formula  space group  case  method  remark  result
TaC  Fm-3m  Rh migration by the vacancy mechanism, on C's site, paired with a vacancy of C, rich limits set by the pure elements or spontaneous vacancies, ignoring other compounds  optB86b-vdW on r2SCAN geometries  the same calculation in r2SCAN missed its lab check; diffusion in real samples may be far faster  Ta-rich activation energy for diffusion via equilibrium vacancies 2.91 eV; C-rich activation energy for diffusion via equilibrium vacancies 3.50 eV
Mo3Si  Pm-3n  Cd migration by the vacancy mechanism, on Mo's site, paired with a vacancy of Mo, rich limits set by the pure elements or spontaneous vacancies, ignoring other compounds  RPBE on r2SCAN geometries  the same calculation in r2SCAN missed its lab check; an upper bound; diffusion in real samples may be far faster  Mo-rich activation energy for diffusion via equilibrium vacancies 3.77 eV; Si-rich activation energy for diffusion via equilibrium vacancies 3.36 eV
nickel disilicide  Fm-3m  vacancy-mediated migration of Au, Si sublattice, paired with V_Si, rich limits at the elemental references or the onset of spontaneous vacancy formation, other compounds not considered  optB86b-vdW on r2SCAN geometries  the same calculation in r2SCAN missed its lab check; diffusion in real samples may be far faster  Ni-rich activation energy for diffusion via equilibrium vacancies 1.52 eV; Si-rich activation energy for diffusion via equilibrium vacancies 2.01 eV
ruthenium aluminide  Pm-3m  vacancy-mediated migration of Hf, Al sublattice, paired with V_Al, rich limits at the elemental references or the onset of spontaneous vacancy formation, other compounds not considered  PBEsol on r2SCAN geometries  the same calculation in r2SCAN missed its lab check; a structure wasn't relaxed in its final electronic state; the vacancy wasn't relaxed in its final electronic state; diffusion in real samples may be far faster  Ru-rich activation energy for diffusion via equilibrium vacancies 5.90 eV; Al-rich activation energy for diffusion via equilibrium vacancies 7.15 eV
vanadium aluminum carbide  P63/mmc  vacancy-mediated migration of Y, substitutional on the Al site, paired with V_Al  optB86b-vdW on r2SCAN geometries  the same calculation in r2SCAN missed its lab check; an upper bound; diffusion in real samples may be far faster  activation energy for diffusion including the vacancy formation energy relative to bulk aluminum 3.34 eV
molybdenum monocarbide  P-6m2  vacancy-mediated migration of Ge, Mo sublattice, paired with V_Mo, rich limits at the elemental references or the onset of spontaneous vacancy formation, other compounds not considered  DFT-r2SCAN  this method missed its lab check; diffusion in real samples may be far faster  Mo-rich activation energy for diffusion via equilibrium vacancies 7.97 eV; C-rich activation energy for diffusion via equilibrium vacancies 7.55 eV
pentatitanium trisilicide  P63/mcm  vacancy-mediated migration of Cd, Ti sublattice, paired with V_Ti, rich limits at the elemental references or the onset of spontaneous vacancy formation, other compounds not considered  PBEsol on r2SCAN geometries  the same calculation in r2SCAN missed its lab check; an upper bound; diffusion in real samples may be far faster  Ti-rich activation energy for diffusion via equilibrium vacancies 5.48 eV; Si-rich activation energy for diffusion via equilibrium vacancies 4.14 eV
Al  Fm-3m  Cd migration by the vacancy mechanism, on Al's site, paired with a vacancy of Al  DFT-r2SCAN  this method missed its lab check on differences between solutes  activation energy of diffusion with equilibrium vacancies 1.34 eV; Q at fixed vacancy concentration 0.61 eV
ZrC  Fm-3m  Mn migration by the vacancy mechanism, on C's site, paired with a vacancy of C, rich limits set by the pure elements or spontaneous vacancies, ignoring other compounds  DFT-r2SCAN  this method missed its lab check; a lower path may be missing; diffusion in real samples may be far faster  Zr-rich activation energy for diffusion via equilibrium vacancies 2.18 eV; C-rich activation energy for diffusion via equilibrium vacancies 3.32 eV
Al3 Ru2  I4/mmm  vacancy-mediated migration of Mn, Ru sublattice, paired with V_Ru, rich limits at the elemental references or the onset of spontaneous vacancy formation, other compounds not considered  DFT-r2SCAN  this method missed its lab check; an upper bound; diffusion in real samples may be far faster  Ru-rich activation energy for diffusion via equilibrium vacancies 5.87 eV; Al-rich activation energy for diffusion via equilibrium vacancies 3.95 eV
Ni3Si  Pm-3m  Ta migration by the vacancy mechanism, on Ni's site, paired with a vacancy of Ni, rich limits set by the pure elements or spontaneous vacancies, ignoring other compounds  DFT-r2SCAN  this method missed its lab check; an upper bound; diffusion in real samples may be far faster  Ni-rich activation energy for diffusion via equilibrium vacancies 2.34 eV; Si-rich activation energy for diffusion via equilibrium vacancies 1.76 eV
ruthenium monosilicide  Pm-3m  vacancy-mediated migration of Mo, Ru sublattice, paired with V_Ru, rich limits at the elemental references or the onset of spontaneous vacancy formation, other compounds not considered  optB86b-vdW on r2SCAN geometries  the same calculation in r2SCAN missed its lab check; may not be converged with the cell's size; an upper bound; diffusion in real samples may be far faster  Ru-rich activation energy for diffusion via equilibrium vacancies 4.78 eV; Si-rich activation energy for diffusion via equilibrium vacancies 4.18 eV
dinickel silicide  Pnma  vacancy-mediated migration of K, Ni-substitutional, in a pair with V_Ni, axes chosen so that c > a > b, rich limits at Δμi = 0 or zero vacancy formation energy, whichever is reached first, without other compounds  RPBE on r2SCAN geometries  the same calculation in r2SCAN missed its lab check; an upper bound; diffusion in real samples may be far faster  Ni-rich activation energy for diffusion via equilibrium vacancies 2.02 eV; Si-rich activation energy for diffusion via equilibrium vacancies 1.25 eV
Al3 Ni2  P-3m1  vacancy-mediated migration of Nb, Al sublattice, paired with V_Al, rich limits at the elemental references or the onset of spontaneous vacancy formation, other compounds not considered  DFT-r2SCAN  this method missed its lab check; a structure wasn't relaxed in its final electronic state; an upper bound; diffusion in real samples may be far faster  Ni-rich activation energy for diffusion via equilibrium vacancies 2.74 eV; Al-rich activation energy for diffusion via equilibrium vacancies 3.80 eV
ditungsten carbide  P-31m  vacancy-mediated migration of La, W sublattice, paired with V_W, rich limits at the elemental references or the onset of spontaneous vacancy formation, other compounds not considered  optB86b-vdW on r2SCAN geometries  the same calculation in r2SCAN missed its lab check; diffusion in real samples may be far faster  W-rich activation energy for diffusion via equilibrium vacancies 3.69 eV; C-rich activation energy for diffusion via equilibrium vacancies 3.61 eV
Al1 Mo3  Pm-3n  vacancy-mediated migration of Nb, Mo sublattice, paired with V_Mo, rich limits at the elemental references or the onset of spontaneous vacancy formation, other compounds not considered  optB86b-vdW on r2SCAN geometries  the same calculation in r2SCAN missed its lab check; an upper bound; diffusion in real samples may be far faster  Mo-rich activation energy for diffusion via equilibrium vacancies 6.51 eV; Al-rich activation energy for diffusion via equilibrium vacancies 6.21 eV